DFT results

## α-cristobalite SiO2(101) surface with a coverage of 4.9 Cl/nm², etch step (*O)SiCl3 + Cl2(g) → *OCl + SiCl4(g) (Cl2 breaking the last Si-O back bond; once the site has reacted with 2 HCl), 1.63 nm² surface cell
transition-state theory on RPBE//r²SCAN+rVV10 results
remark: r2SCAN+rVV10 missed its lab check on barriers; a lower path may exist; this method's largest rise lies between other states
log10 of the rate of crossing the barrier in s⁻¹ (from the gas at 1 Torr, per free site, 25 °C): -40.0
log10 of the rate of crossing the barrier in s⁻¹ (from the gas at 1 Torr, per free site, 250 °C): -21.9
log10 of the rate of crossing the barrier in s⁻¹ (from the gas at 1 Torr, per free site, 600 °C): -12.1

## H-terminated Si(100)-(2×1) (one H per dimer atom), etch step (*Si)2(*SiH)Si• + IF5(g) → (*Si)2(*SiH)SiF + IF4(g) (the dangling bond taking F from IF5), 1.18 nm² surface cell
transition-state theory on r²SCAN+rVV10 results
remark: this method missed its lab check on barriers; semilocal DFT tends to lower or remove radicals' barriers
log10 of the rate of crossing the barrier in s⁻¹ (from the gas at 1 Torr, per free site, 25 °C): 3.7
log10 of the rate of crossing the barrier in s⁻¹ (from the gas at 1 Torr, per free site, 250 °C): 3.1
log10 of the rate of crossing the barrier in s⁻¹ (from the gas at 1 Torr, per free site, 600 °C): 3.0
log10 of the rate constant of crossing the barrier in s⁻¹ (from the adsorbed state, 25 °C): 10.1
log10 of the rate constant of crossing the barrier in s⁻¹ (from the adsorbed state, 250 °C): 11.5
log10 of the rate constant of crossing the barrier in s⁻¹ (from the adsorbed state, 600 °C): 12.3